When monoclinic NiPtIr₂Si₄ (Pm) is calculated with DFT-PBEsol, the density of electronic states g(E) within roughly 0.4 eV on either side of the Fermi level is 0.234 states/eV per atom.
When TiMoS2Te2 (P-6m2) is calculated with r2SCAN+rVV10 (remark: doubtful), the density of electronic states g(E) within roughly 0.4 eV on either side of the Fermi level is 0.563 states/eV per atom.
We ran DFT-PBEsol on a neutral Ti vacancy (next to 2 C and 4 N) in Ti2CN (Pmmn) (32-atom cell) and found that its density of electronic states g(E) within roughly 0.4 eV on either side of the Fermi level is 0.225 states/eV per atom.
We ran DFT (LDA) on silicon-site antimony (Sb(Si)) (next to 1 Si and 3 Sn) in rhombohedral SnGe₅Si₂ (R3m) (12.5% Sb) and found that its density of electronic states g(E) within roughly 0.4 eV on either side of the Fermi level is 0.113 states/eV per atom.
We ran DFT-PBEsol on a neutral strontium-site vacancy (V(Sr)) in tetragonal RuZrSr₂O₆ (I4/m) (30-atom cell) and found that its density of electronic states g(E) within roughly 0.4 eV on either side of the Fermi level is 0.274 states/eV per atom, its electron spin polarization in an energy window around E_F is -18.67 %, its net μ_spin per cell is 7.699 Bohr magnetons and its highest spin magnetic moment among all atomic sites is 1.299 Bohr magnetons.
When titanium-site hafnium (Hf(Ti)) in β-AuTi₃ (Pm3̄n) (8.33% Hf) is calculated with DFT-PBEsol, the density of electronic states g(E) within roughly 0.4 eV on either side of the Fermi level is 1.066 states/eV per atom.
When Fe0.6Ni0.4 (alloy, Fm-3m) is measured, the ordered moment is 2.44 μB (polycrystal, for Fe, 298 K, disordered, neutron scattering). We ran DFT-PBE on monoclinic Ni₂Fe₃ (C2/m) and found that its density of electronic states g(E) within roughly 0.4 eV on either side of the Fermi level is 0.942 states/eV per atom, its electron spin polarization in an energy window around E_F is -38.98 % and its highest spin magnetic moment among all atomic sites is 2.622 Bohr magnetons.
We ran DFT-PBEsol on Pt6Si3Ge (C2/m) and found that its density of electronic states g(E) within roughly 0.4 eV on either side of the Fermi level is 0.344 states/eV per atom and its alloy formation enthalpy from the Cmcm parent compounds Pt₃Ge₂ and Pt₃Si₂ is -3.718 meV atom⁻¹.
When hexagonal NbTa₂N₃ (P6̄2c) is calculated with PBEsol+SOC, the density of electronic states g(E) within roughly 0.4 eV on either side of the Fermi level is 0.122 states/eV per atom.
When silicon-site indium (In(Si)) (next to 1 Ge, 4 Si and 5 W) in orthorhombic W₃GeSi₅ (Fmm2) (6.67% In) is calculated with DFT-PBEsol (remark: doubtful), the density of electronic states g(E) within roughly 0.4 eV on either side of the Fermi level is 0.189 states/eV per atom.
We ran rSCAN on triclinic WNb₂TaO₈ (P1̄) and found that its density of electronic states g(E) within roughly 0.4 eV on either side of the Fermi level is 0.430 states/eV per atom.
When antimony-site lead (Pb(Sb)) (4-fold site) in tetragonal Pd₂LaSb₂ (P4/nmm) (12.5% Pb) is calculated with DFT-PBEsol, the density of electronic states g(E) within roughly 0.4 eV on either side of the Fermi level is 0.449 states/eV per atom.